r2SCAN+D3(BJ)-ATM predicts that InGaSSe₂ (#9) has a ⟨ε∞⟩ of 6.307 and a polarization-averaged long-wavelength refractive index of 2.511.
In the lab, unstrained MgSiO3 (enstatite, Pbca) shows a thermal conductivity of 4.5 W/(m K) (298 K, average of literature measurements, mostly 20-35 C). PET-OMAD-S+D3(BJ) (machine-learned potential) gives MgSiO₃ (#12) (ε_biax = +1.6% in the (001) plane) a direction-averaged lattice contribution to the thermal conductivity at 300 K of 24.32 W/(m K) and a lattice thermal conductivity (κxx + κyy + κzz)/3 at 300 K with one isotope per element of 24.80 W/(m K).